First-principles data

Compound  Case  Method  Remark  log10 of the uptake rate ratio, Mo(110) versus hydroxyl-terminated Si3N4, 250 °C  log10 of the uptake rate ratio, Mo(110) versus hydroxyl-terminated Si3N4, 400 °C  log10 of the uptake rate ratio, Mo(110) versus hydroxyl-terminated Si3N4, 550 °C
bare Mo(110) vs. the (0001) face of β-Si3N4 with 6.0 OH and 6.0 NH per nm²  initial uptake of MoO2Cl2 after the inhibitor bis(dimethylamino)dimethylsilane (100 Pa; a full layer wherever it stays), under 10 Pa of precursor  transition-state theory on r2SCAN+rVV10 (no better than guessing on published processes)  this method missed its lab check on sticking probabilities; first steps on ideal surfaces, not a film's selectivity; the slab has a lower form; this approach missed its lab check on selectivity; uptake on Mo(110) is rough; uptake on hydroxylated Si3N4 may be too high  15.0  12.9  11.5